Q: What does r2SCAN+SOC give for the (001) surface of Pd (space group Fm-3m) (9.8 Å film)?
A: The E_surf is 1.7 J/m^2.
Measurements on Pd (fcc, Fm-3m) find a mean surface energy of 2.1 J/m².

Q: What does PBE give for a neutral O vacancy in argutite (GeO2) (24-atom host supercell)?
A: The average nearest-neighbor outward relaxation at the defect site is -0.035 Å and the maximum host-atom displacement Δr_max is 0.105 Å.

Q: What does r2SCAN give for a neutral Ge vacancy in GeSiN2O (space group No. 8) (30-atom supercell, elemental reference states) (remark: doubtful: it includes the strain energy of another functional's geometry)?
A: The defect formation energy is 9.8 eV.

Q: What does PBEsol give for the (100) surface of MnP-type NiSi (space group Pnma) (10.2 Å film)?
A: The E_surf is 2.4 J/m^2.

Task: estimate the PBE+D3 result for a neutral B vacancy in AlBNP (space group No. 156) (36-atom host supercell).
Answer: computed electronic gap between occupied and empty levels 0.000 eV

Task: estimate the LDA result for ZnCdTe2 (space group P-4m2).
Answer: bulk modulus B0 50 GPa

Q: What does r2SCAN give for Cu4In3Sn (space group Pmm2)?
A: The computed band gap is 0.0 eV.

Task: estimate the PBE result for a neutral N vacancy in rock-salt HfN (space group No. 225) (32-atom cell, N-rich growth conditions).
Answer: defect formation energy 2.9 eV

Task: estimate the PBE result for ordered PbHf0.5Ti0.5O3 (space group No. 87) (remark: doubtful).
Answer: CBM effective mass 0.92 m_e

Task: estimate the MACE-MPA-0 (machine-learned potential) result for ordered In0.25Al0.5Ga0.25As0.75Sb0.25 (space group No. 8).
Answer: mean atomic volume 26 Å^3/atom

Task: estimate the r2SCAN result for the (100) surface of In (space group I4/mmm) (13.4 Å film).
Answer: mean nearest-neighbour (NN) spacing 3.275 Å, height difference between the highest and lowest nuclei in the film 11.73 Å and minimum distance between any two atoms 3.263 Å

Q: What does PBEsol give for cadmium mercury zinc telluride (CdHgZnTe3) (space group No. 44) (remark: doubtful: the gap is so narrow that the bands may be inverted)?
A: The CBM effective mass is 0.03 m_e.